First-principles data

* Ti10PbSi (C2/m): DFT-LDA N(E) within ~0.4 eV of EF 1.328 states/eV per atom
* HfZrTiTe6 (P312): HSEsol+SOC N(E) within ~0.4 eV of EF 0.274 states/eV per atom